First-principles data

Formula	Space group	Case	Theory	Result
cubic Cu3Ta	Pm-3m	-	PBEsol	lowest q = 0 optical phonon frequency ν_opt (minus sign if imaginary) 107.9 1/cm
ZrCuZn2	F-43m	-	PET-OMAD-S (machine-learned potential)	lowest q = 0 optical phonon frequency ν_opt (minus sign if imaginary) 142.7 1/cm
orthorhombic GaInPSb	Pmm2	-	r2SCAN	lowest q = 0 optical phonon frequency ν_opt (minus sign if imaginary) 32.45 1/cm
monoclinic Au4KRbTe4Tl2	C2/m	-	r2SCAN	lowest q = 0 optical phonon frequency ν_opt (minus sign if imaginary) 25.38 1/cm
NbAgIn2	P4/mmm	-	HSE06	lowest q = 0 optical phonon frequency ν_opt (minus sign if imaginary) 104.9 1/cm
tetragonal AgCuPS4	I-4	-4.5% biaxial strain in the (001) plane	r2SCAN	lowest q = 0 optical phonon frequency ν_opt (minus sign if imaginary) 54.33 1/cm
cubic Ag2CaIn	Fm-3m	at 1.5 GPa	HSE06	lowest q = 0 optical phonon frequency ν_opt (minus sign if imaginary) 71.26 1/cm
monoclinic AlGaTe3	Cc	+2% biaxial strain in the (100) plane	PBEsol	lowest q = 0 optical phonon frequency ν_opt (minus sign if imaginary) 28.47 1/cm
tetragonal BeS2Zn	P-4m2	+1.5% uniaxial strain along [001]	PBEsol	lowest q = 0 optical phonon frequency ν_opt (minus sign if imaginary) 144.3 1/cm; lattice thermal conductivity (κxx + κyy + κzz)/3 at room temperature 28.90 W/(m K); in-plane (⊥ c) lattice thermal conductivity at room temperature 32.46 W/(m K); κph ∥ c at room temperature 21.77 W/(m K); lattice thermal conductivity (κxx + κyy + κzz)/3 at room temperature with one isotope per element 32.15 W/(m K)
monoclinic Cu2GeO4	C2/c	-1.2% uniaxial strain along [100]	MACE-MPA-0+D3(BJ) (machine-learned potential)	lowest q = 0 optical phonon frequency ν_opt (minus sign if imaginary) 95.86 1/cm
ilmenite-type O3SiZn	R-3	-1.5% uniaxial strain along [1-100]	r2SCAN	lowest q = 0 optical phonon frequency ν_opt (minus sign if imaginary) 148.5 1/cm
monoclinic AlS4W	C2/m	-	PBEsol	lowest q = 0 optical phonon frequency ν_opt (minus sign if imaginary) 96.01 1/cm